First-principles data

We ran r2SCAN+rVV10 on benzene adsorbed on bare monoclinic ZrO2(-111) (undissociated, 0.75 molecules/nm²) and found that its shortest bond from adsorbate C to surface Zr is 3.03 Å.